| Formula | Symmetry | Case | Method | Result | observed |
|---|---|---|---|---|---|
| ferberite (FeWO4) | P2/c | +1.5% biaxial strain in the (001) plane | PBEsol | power reflection coefficient at 589 nm 27.43 %; n(589 nm) 3.091; extinction coefficient k at 589 nm 0.551; n(193 nm) 1.717; extinction coefficient k at 193 nm 1.383 | unstrained FeWO4 (ferberite, P2/c): refractive index = 2.4 (at 671 nm) |
| Cd2 Te7 Zn5 | R3m | +1% equibiaxial strain in (0001), other strain components zero | HSE06 | calculated VBM–CBM gap 1.7 eV | - |
| Ge4 Ni1 Pt1 | P2$_1$2$_1$2 | - | rMS-RPBEl | volume per atom 16 Å³ per atom | - |
| ZrTi6C2N5 | Cm | -3% uniaxial strain along [010] | PBEsol | volume per atom 10 Å³ per atom | - |
| Ba3ZrTi2O9 | Pmm2 | - | WC | calculated VBM–CBM gap 2.1 eV | - |
| As1 Se1 Ta1 | Immm | - | PET-MAD-S 1.6 (machine-learned potential) | Hill shear modulus 63.23 GPa; Hill-averaged Young's modulus 156.8 GPa; polycrystalline Poisson's ratio ν (Hill average) 0.240; longitudinal wave speed c$_L$ in a polycrystal 4.340 km/s; speed of sound (shear waves, polycrystal) 2.539 km/s; Θ$_D$ (elastic) 314.7 K | - |
| Co1 Ni1 Pd2 | P$\bar{6}$m2 | - | r2SCAN | volume per atom 13 Å³ per atom | - |
| Cs2NaLaBr2Cl4 | I4/mmm | - | LDA | volume per atom 32 Å³ per atom | - |